At the DFT-HSE06 level, the Ti_Si–Be_Si complex in 4H-silicon carbide (4H polytype, charge -1, spin 1/2, on the hexagonal site of Si and the quasi-cubic site of Si, about C1 symmetry, nucleus: Si with 4 C at 1.86 to 1.90 Å, 1.86 Å from the atom with the most spin, the 2nd highest in isotropic coupling's size of 3 such) (remark: the isotropic part lacks core polarization) shows a principal ²⁹Si hyperfine value (smallest in size) of 25.0 MHz, a principal ²⁹Si hyperfine value (middle in size) of 25.7 MHz and a principal ²⁹Si hyperfine value (largest in size) of 27.5 MHz.